First-principles data

ion-pair production in the gas phase (e + CF₃CF₂CHF₂ → CHF₂⁺ + C₂F₅⁻ + e), parent molecule: 1,1,1,2,2,3,3-heptafluoropropane
functional: B2GP-PLYP-D3(BJ)//ωB97X-D3(BJ)
remark: not checked against measurements
thermochemical threshold at 0 K: 10.68 eV

gas-phase dissociative electron attachment e⁻ + GeMeI3 → GeMeI2⁻ + I
functional: CCSD(T)//ωB97X-D3(BJ)
remark: not checked against measurements
thermochemical threshold at 0 K: -0.52 eV

gas-phase ion-pair formation e⁻ + Ru(allyl)Br → Ru(allyl)⁺ + Br⁻ + e⁻
functional: B2GP-PLYP-D3(BJ)//ωB97X-D3(BJ)
remark: not checked against measurements
thermochemical threshold at 0 K: 6.98 eV

gas-phase dissociative ionization e⁻ + AlMe3(NCMe) → AlMe3⁺ + MeCN + 2 e⁻, NCMe: acetonitrile
functional: B2GP-PLYP-D3(BJ)//ωB97X-D3(BJ)
remark: not checked against measurements
thermochemical threshold at 0 K: 9.58 eV

gas-phase DEA reaction GeHF₂Cl + e⁻ → GeF₂Cl⁻ + H
functional: B2GP-PLYP-D3(BJ)//ωB97X-D3(BJ)
remark: not checked against measurements
thermochemical threshold at 0 K: -0.32 eV

dissociative (e,2e) ionization of gas-phase Mo(PF₃) to Mo⁺ and neutral PF₃
functional: B2GP-PLYP-D3(BJ)//ωB97X-D3(BJ)
remark: not checked against measurements; a ground state's spin is unsure
thermochemical threshold at 0 K: 7.24 eV

gas-phase dissociative ionization e⁻ + InMe2(OtBu) → InMe2⁺ + OtBu + 2 e⁻
functional: PBE0-D3(BJ)//ωB97X-D3(BJ)
remark: not checked against measurements
thermochemical threshold at 0 K: 9.09 eV

gas-phase dissociative ionization e⁻ + InEt3 → InEt2⁺ + C2H5 + 2 e⁻
functional: r²SCAN-D4//ωB97X-D3(BJ)
remark: not checked against measurements
thermochemical threshold at 0 K: 7.85 eV

dissociative ionization of gaseous Ni(CO)₂(OH₂) by electron impact to give Ni(CO)(OH₂) + CO⁺ + 2 e⁻
functional: ωB97M-V//ωB97X-D3(BJ)
remark: not checked against measurements
thermochemical threshold at 0 K: 15.28 eV

ion-pair production in the gas phase (e + AlClI → AlCl⁺ + I⁻ + e)
functional: B2GP-PLYP-D3(BJ)//ωB97X-D3(BJ)
remark: not checked against measurements
thermochemical threshold at 0 K: 7.84 eV

the gas-phase ion-pair formation e⁻ + CoCl(CO)3 → CoCl(CO)2⁻ + CO⁺ + e⁻
functional: ωB97M-V//ωB97X-D3(BJ)
remark: not checked against measurements; a ground state's spin is unsure; spin-contaminated
thermochemical threshold at 0 K: 13.49 eV

dissociative electron ionisation of an isolated SiF₃(SH) molecule into SiF₂(SH)⁺, atomic fluorine and 2 outgoing electrons
functional: CCSD(T)//ωB97X-D3(BJ)
remark: not checked against measurements
thermochemical threshold at 0 K: 14.80 eV